Simulation summary

The H–Mg complex (H_i–Mg_Ti) in rutile titanium dioxide [P4_2/mnm] (charge 0, spin 1/2, about C1 symmetry) was studied in r2SCAN on HSE06 geometries (remark: this charge is never the stable one), where its net spin on all the H atoms equals 0.00 electrons, its net spin on all the Mg atoms equals 0.00 electrons, its net spin on all the O atoms equals 1.07 electrons and its net spin on all the Ti atoms equals -0.07 electrons.

Within PBEsol on HSE06 geometries, the H–Sc complex (H_i–Sc_Hf) in monoclinic hafnium oxide (charge -1, spin 1/2, about C1 symmetry) (remark: this charge is never the stable one) is found to have a net spin on all the H atoms of 0.15 electrons, a net spin on all the Hf atoms of 0.50 electrons, a net spin on all the O atoms of 0.33 electrons and a net spin on all the Sc atoms of 0.02 electrons.